Simulation summary

Calculations on In$_3$GaAs$_3$P (No. 123) with DFT (r2SCAN) yield a 589 nm reflectivity of 55.40 %, a refractive index at 589 nm of 5.209, an extinction coefficient at 589 nm of 2.857, a refractive index at 193 nm of 0.918 and an extinction coefficient at 193 nm of 1.692. Calculations on La$_3$Cu$_3$Sb$_4$ (No. 220) (-0.75% biaxial strain parallel to (110)) with hybrid DFT (HSE06) yield a strong-absorption onset (α = 10 μm⁻¹) of 1.393 eV, a 589 nm reflectivity of 52.93 %, a refractive index at 589 nm of 4.486, an extinction coefficient at 589 nm of 2.833, a refractive index at 193 nm of 1.217 and an extinction coefficient at 193 nm of 2.287. With hybrid DFT (HSE06), we obtain for MnIr2Al4 (R-3m) a softest optical mode frequency at q = 0 (negative if unstable) of 86.43 1/cm. Calculations on BaSiV$_2$O$_8$ (No. 164) with DFT (PBEsol) yield an ε$_∞$ (isotropic average) of 3.798, a static refractive index n(0) averaged over directions of 1.949 and a Δn (n$_e$ − n$_o$) of -0.087. With DFT (PBE), we obtain for Sc$_2$VSi$_2$ (No. 12) an enthalpy of formation of -0.6 eV/atom. With PET-OMat-S (machine-learned potential), we obtain for AuMnS$_2$ (No. 13) a bulk modulus B$_0$ of 78 GPa. With PET-OMAD-S+D3(BJ) (machine-learned potential), we obtain for Ga$_2$Al$_4$P$_5$As (No. 8) (+2% biaxial strain parallel to (001)) an average volume per atom of 21 Å³/atom. Calculations on In$_6$PAs$_2$Sb$_3$ (No. 8) with vdW-DF-cx yield an average volume per atom of 32 Å³/atom.